Relaxed structures from a DFT study of interstitial Ta in GaAlSb2 (P-4m2)

They can include metastable forms and reference structures, such as a clean host or a free molecule. Learned potentials proposed many of the starting structures, and made any amorphous part.

A periodic cell (Al12Ga12Sb24Ta, charge +1, net moment 2 μB), relaxed in DD-RSH-CAM:
49
Lattice="-4.3383 -8.6766 -6.1288 4.3383 -8.6766 6.1288 -8.6766 4.3383 6.1288" pbc="T T T"
Al -6.506 -6.561 -3.065
Al -2.193 -10.959 -2.99
Al -2.132 -6.409 -3.004
Sb -2.139 -8.67 -1.601
Sb -6.473 -4.364 -1.57
Sb -2.15 -13.091 -1.472
Sb -6.53 -8.69 -1.523
Sb -2.171 -4.292 -1.47
Ga -4.329 -8.711 -0.054
Ga -8.674 -4.351 -0.148
Ga -4.354 -4.371 0.044
Sb -4.317 -10.854 1.498
Sb 0.009 -10.864 1.518
Sb -4.347 -6.562 1.513
Sb -8.728 -6.524 1.534
Sb 0.002 -6.534 1.524
Ta -10.865 -4.355 1.464
Sb -8.695 -2.184 1.519
Sb -4.354 -2.195 1.542
Sb 0.043 -15.188 1.575
Sb -0.012 -2.218 1.606
Al -2.165 -10.853 3.044
Al -6.492 -10.814 3.004
Al -6.52 -6.5 3.044
Al -2.174 -6.532 3.049
Al -6.525 -2.213 3.075
Al -2.206 -2.179 3.108
Sb -6.536 -13.027 4.434
Sb -6.512 -8.683 4.544
Sb -2.15 -8.698 4.574
Sb 2.157 -8.697 4.575
Sb -6.482 -4.365 4.591
Sb -2.171 -4.372 4.583
Sb -6.53 -0.028 4.565
Ga -8.619 -8.702 6.129
Ga -4.348 -8.71 6.066
Ga -0.002 -8.713 6.131
Ga -8.642 -4.356 6.112
Ga -4.319 -4.376 6.135
Ga -0.018 -4.364 6.137
Ga -8.648 -0.009 6.144
Ga -4.385 -0.013 6.104
Sb -4.331 -6.567 7.63
Sb 0.018 -6.543 7.641
Sb -4.336 -2.18 7.63
Al -2.16 -6.577 9.148
Al -6.486 -6.528 9.17
Al -6.489 -2.182 9.173
Ga -4.355 -4.398 12.187

A periodic cell (Al12Ga12Sb24Ta, net moment 1 μB), relaxed in DD-RSH-CAM:
49
Lattice="-4.3383 -8.6766 -6.1288 4.3383 -8.6766 6.1288 -8.6766 4.3383 6.1288" pbc="T T T"
Al -6.504 -6.551 -3.073
Al -2.183 -10.979 -3.033
Sb -2.129 -8.678 -1.646
Sb -2.154 -13.074 -1.459
Sb -6.522 -8.694 -1.539
Sb -6.504 -4.37 -1.542
Sb -2.168 -4.326 -1.462
Ga -4.307 -8.712 -0.078
Ga -8.682 -4.336 -0.076
Ga -4.353 -4.367 0.042
Ga -0.017 -0.046 -0.01
Ta -10.842 -4.356 1.434
Sb -4.324 -10.842 1.505
Sb 0.006 -10.848 1.53
Sb -8.738 -6.58 1.53
Sb -4.34 -6.566 1.506
Sb 0.017 -6.551 1.525
Sb -4.349 -2.193 1.546
Sb -8.695 -2.109 1.518
Sb 0.038 -15.152 1.567
Sb 0.002 -2.245 1.588
Al -6.499 -10.837 3.019
Al -6.531 -6.508 3.017
Al -2.165 -6.53 3.043
Al -2.174 -10.858 3.06
Al -6.533 -2.205 3.057
Al -2.183 -2.184 3.087
Al -10.807 -2.063 3.068
Sb -6.558 -13.034 4.453
Sb -6.519 -8.681 4.534
Sb -2.153 -8.69 4.579
Sb 2.177 -8.705 4.596
Sb -6.483 -4.367 4.57
Sb -2.167 -4.369 4.584
Sb -6.526 -0.035 4.562
Ga -8.617 -8.679 6.14
Ga -4.361 -8.677 6.061
Ga 0.003 -8.711 6.131
Ga -8.65 -4.359 6.095
Ga -4.324 -4.372 6.134
Ga -4.38 -0.033 6.095
Ga -0.016 -4.365 6.154
Ga -8.639 -0.03 6.151
Sb -4.342 -6.553 7.633
Sb -4.339 -2.188 7.631
Sb 0 -6.549 7.655
Al -2.177 -6.566 9.163
Al -6.488 -6.544 9.194
Al -6.483 -2.181 9.197

A periodic cell (Al12Ga12Sb24Ta, charge -3), relaxed in DD-RSH-CAM:
49
Lattice="-4.3383 -8.6766 -6.1288 4.3383 -8.6766 6.1288 -8.6766 4.3383 6.1288" pbc="T T T"
Sb -4.791 -6.807 -4.339
Al -2.421 -6.811 -3.25
Al -6.841 -6.207 -2.743
Sb -2.166 -8.829 -1.569
Sb -2.21 -4.555 -1.607
Sb -2.062 -13.164 -1.471
Sb -6.53 -8.595 -1.53
Sb -6.715 -4.112 -1.147
Ga -12.595 -4.3 -0.082
Ga -4.288 -13.034 0.02
Ga -4.323 -8.671 -0.004
Ga -4.316 -4.32 -0.016
Ga 0.111 -13.343 0.185
Ga -8.588 -3.669 1.058
Sb -8.759 -6.452 1.358
Sb 0.073 -2.199 1.425
Sb 0.009 -11.009 1.519
Sb -4.302 -10.839 1.535
Sb 0.047 -6.559 1.475
Sb -4.366 -6.509 1.556
Sb -4.357 -2.184 1.553
Sb -9.042 -0.91 1.854
Al -6.819 -2.431 2.712
Al -6.497 -10.996 3.012
Al -10.796 -6.689 3.044
Al -6.661 -6.481 2.955
Al -2.12 -6.441 3.001
Al -2.108 -2.056 2.98
Al -2.134 -10.921 3.109
Sb -5.803 -13.083 4.449
Sb -6.534 -8.706 4.398
Sb -6.519 -0.216 4.414
Sb -1.916 -8.635 4.474
Sb -2.093 -4.251 4.523
Sb 2.379 -8.798 4.639
Sb -6.526 -4.374 4.559
Ga -4.237 -8.428 5.68
Ga -4.315 -4.236 6.03
Ga -8.65 -0.068 6.009
Ga -8.671 -4.461 6.133
Ga -4.418 -0.016 6.083
Ga 0.178 -8.668 6.201
Ta -6.423 -10.947 6.278
Sb -4.407 -6.412 7.508
Sb -4.347 -2.158 7.627
Sb -0.148 -6.49 7.732
Al -6.495 -6.646 9.191
Al -6.489 -2.302 9.217
Al -2.38 -6.544 9.251

A periodic cell (Al12Ga12Sb24Ta, charge -2, net moment 1 μB), relaxed in DD-RSH-CAM:
49
Lattice="-4.3383 -8.6766 -6.1288 4.3383 -8.6766 6.1288 -8.6766 4.3383 6.1288" pbc="T T T"
Al -6.493 -6.528 -3.054
Al -2.202 -10.825 -3.023
Al -2.169 -6.494 -3.045
Sb -2.191 -12.994 -1.508
Sb -6.468 -8.685 -1.534
Sb -2.124 -8.641 -1.515
Sb -6.507 -4.348 -1.523
Sb -2.161 -4.346 -1.503
Ga -4.284 -8.68 0.016
Ga -8.66 -4.354 -0.013
Ga -4.33 -4.343 0.037
Ga 0.035 -8.672 0.052
Ta -10.839 -4.331 1.436
Sb -4.355 -10.852 1.537
Sb 0.018 -6.479 1.537
Sb -0.008 -2.207 1.545
Sb -8.716 -2.082 1.52
Sb 0.013 -15.108 1.565
Sb 0.013 -10.852 1.553
Sb -8.749 -6.61 1.555
Sb -4.363 -6.506 1.558
Sb -4.346 -2.188 1.567
Al -6.527 -10.861 3.048
Al -2.178 -10.845 3.069
Al -6.567 -6.498 3.05
Al -2.159 -6.5 3.056
Al -6.558 -2.188 3.051
Al -2.149 -2.169 3.084
Sb -6.514 -13.036 4.489
Sb -6.527 -8.683 4.553
Sb -2.128 -8.667 4.581
Sb 2.205 -8.674 4.564
Sb -6.515 -4.345 4.583
Sb -2.175 -4.343 4.603
Sb -6.505 -0.01 4.554
Ga -8.677 -13 6.115
Ga -8.668 -8.661 6.123
Ga -4.346 -8.669 6.066
Ga 0.051 -8.702 6.137
Ga -4.345 -4.352 6.138
Ga -8.64 0.015 6.127
Ga -4.337 -0.017 6.083
Ga -0.014 -4.361 6.168
Sb -4.347 -6.533 7.629
Sb -4.353 -2.175 7.633
Sb 0.006 -6.54 7.667
Al -6.484 -6.538 9.208
Al -2.173 -6.528 9.16
Al -6.494 -2.133 9.207

A periodic cell (Al12Ga12Sb24Ta, charge -1, net moment 2 μB), relaxed in DD-RSH-CAM:
49
Lattice="-4.3383 -8.6766 -6.1288 4.3383 -8.6766 6.1288 -8.6766 4.3383 6.1288" pbc="T T T"
Al -2.182 -10.924 -3.001
Al -6.5 -6.539 -3.048
Al -2.149 -6.411 -3.032
Sb -2.117 -8.652 -1.615
Sb -2.166 -13.055 -1.454
Sb -6.489 -8.675 -1.5
Sb -6.491 -4.343 -1.536
Sb -2.171 -4.301 -1.456
Ga -8.669 -4.319 -0.061
Ga -4.261 -8.688 -0.015
Ga -4.348 -4.334 0.061
Ta -10.837 -4.335 1.423
Sb -4.333 -10.847 1.523
Sb 0.014 -10.838 1.53
Sb -8.75 -6.57 1.529
Sb -4.351 -6.519 1.538
Sb 0.012 -6.489 1.542
Sb -8.711 -2.079 1.535
Sb 0.031 -15.139 1.577
Sb -4.347 -2.174 1.572
Sb 0.01 -2.211 1.599
Al -6.514 -10.836 3.017
Al -6.555 -6.488 3.032
Al -2.166 -10.841 3.06
Al -2.166 -6.499 3.061
Al 2.18 -6.497 3.088
Al -6.545 -2.189 3.069
Al -2.168 -2.154 3.108
Sb -6.526 -13.022 4.446
Sb -6.528 -8.674 4.537
Sb -2.136 -8.671 4.583
Sb 2.191 -8.687 4.584
Sb -6.508 -4.351 4.587
Sb -2.171 -4.342 4.604
Sb -6.523 -0.006 4.565
Ga -8.631 -8.669 6.149
Ga -4.357 -8.669 6.058
Ga 0.03 -8.696 6.144
Ga -4.34 -4.358 6.138
Ga -8.66 -4.32 6.144
Ga -4.368 -0.025 6.103
Ga -0.021 -4.361 6.173
Ga -8.64 0.017 6.156
Sb -4.358 -6.54 7.626
Sb -4.358 -2.185 7.638
Sb 0.005 -6.534 7.671
Al -6.495 -6.529 9.204
Al -2.187 -6.541 9.151
Ga -4.34 -4.357 12.235

A periodic cell (Al12Ga12Sb24Ta, charge -1), relaxed in DD-RSH-CAM with forces of up to 0.13 eV/Å left:
49
Lattice="-4.3383 -8.6766 -6.1288 4.3383 -8.6766 6.1288 -8.6766 4.3383 6.1288" pbc="T T T"
Al -2.18 -10.874 -3.025
Al -6.486 -6.522 -3.048
Al -2.161 -6.453 -3.047
Sb -2.122 -8.65 -1.558
Sb -2.169 -13.006 -1.498
Sb -6.518 -8.687 -1.54
Sb -6.503 -4.346 -1.507
Sb -2.156 -4.347 -1.481
Ga -4.334 -13.029 0.044
Ga -4.309 -8.678 -0.046
Ga -8.68 -4.334 -0.04
Ga -4.327 -4.349 0.053
Ta -10.845 -4.331 1.435
Sb -4.341 -10.819 1.528
Sb -8.744 -6.582 1.549
Sb 0.02 -6.515 1.533
Sb -8.722 -2.086 1.521
Sb 0.025 -15.112 1.569
Sb 0.009 -10.838 1.552
Sb -4.349 -6.537 1.552
Sb -4.35 -2.171 1.565
Sb 0.007 -2.213 1.575
Al -6.52 -10.842 3.041
Al -6.56 -6.498 3.044
Al -2.177 -10.849 3.075
Al -2.156 -6.496 3.061
Al -6.56 -2.177 3.053
Al -2.157 -2.171 3.087
Sb -6.533 -13.03 4.478
Sb -6.527 -8.676 4.545
Sb -2.149 -8.668 4.58
Sb 2.191 -8.688 4.592
Sb -6.487 -4.337 4.575
Sb -2.16 -4.342 4.612
Sb -6.52 -0.015 4.566
Ga -8.647 -8.663 6.137
Ga -4.36 -8.671 6.063
Ga 0.016 -8.695 6.135
Ga -4.333 -4.352 6.147
Ga -8.638 -4.34 6.133
Ga -4.37 -0.004 6.098
Ga -8.639 0.008 6.152
Sb -4.34 -6.542 7.635
Sb -4.347 -2.159 7.633
Sb 0.009 -6.546 7.68
Al -6.483 -6.544 9.207
Al -2.175 -6.543 9.171
Al -6.486 -2.146 9.208
Ga -4.336 -4.338 12.248
